formula	method	remark	result
Pt3In/In2AsP(001) interface	r2SCAN with HSE06 band edges	this method failed its lab check	electron barrier 0.18 eV; hole barrier 0.57 eV
gallium arsenide/AlGaAs (12.5% Al) heterojunction on a (110) GaAs substrate	HSE06 + spin-orbit coupling	-	electron barrier from the first layer into the second 0.063 eV; hole barrier from the first layer into the second 0.073 eV; calculated first layer's gap 1.304 eV; calculated second layer's gap 1.441 eV
ruthenium/boron phosphide (001) interface	r2SCAN with HSE06 band edges	this method failed a lab check: a barrier's change between two contacts on one III–V crystal; this method failed a lab check: a barrier's change between two nitrides or other such compounds on Si or Ge	electron barrier 1.23 eV; hole barrier 0.72 eV
SrPd5(0001)/Bi2OS2(001)	r2SCAN+rVV10	this method failed a lab check: work of separation	work of separation 1.61 J/m²